LiRh(SO4)2 (C2/m) | r²SCAN | electron effective mass for density of states calculations: 5.1 m_0 | effective density of states at the conduction band edge at 300 K: 2.9e+20 cm⁻³ | gap to the next-higher conduction band: 0.59 eV | mh*: 4.6 m_0 | hole DOS mass mdh: 19 m_0 | NV (300 K): 2e+21 cm⁻³
Cs4Be3O5 (C2/c) | r²SCAN | hole effective mass at 9° from the c* axis: 4.7 m_0 | effective mass of holes in the b direction: 7.9 m_0 | hole effective mass at 9° from the a axis: 17 m_0
InSnBi (I4mm) | r2SCAN+rVV10 | distance between the nearest indium and tin atoms: 3.25 angstrom | distance between the nearest tin and bismuth atoms: 3.38 angstrom
Cd(BF₄)₂ (C2/c, No. 15) | r²SCAN | electric field gradient Vzz at Cd: 1.76 ×10²¹ V/m² | Cd-site field-gradient asymmetry parameter: 0.73 | electric field gradient Vzz at B: -0.145 ×10²¹ V/m² | B-site field-gradient asymmetry parameter: 0.70 | magnitude of the B quadrupole coupling constant: 0.142 MHz | frequency of the uppermost B NQR line: 0.077 MHz
Ba₂IrBiN (P4/mmm, No. 123) | r2SCAN+rVV10 | ρλ product along the least favorable axis: 146 ×10⁻¹⁶ Ω m²
Ca₂PdPt₂ (Immm, No. 71) | r²SCAN | magnitude of the Pd quadrupole coupling constant: 95.1 MHz | frequency of the uppermost Pd NQR line: 25.8 MHz
AuIrS₄ (P2/m, No. 10) | r2SCAN shifted to the HSE06 gap | refractive index na at 589 nm: 3.06 | real part of the refractive index for E ∥ c at 589 nm: 4.21 | refractive index at 589 nm for light polarized along b: 4.64
FrAcMnSe3 (Cmcm) | r2SCAN+rVV10 | formation energy from the elements: -1.68 eV atom⁻¹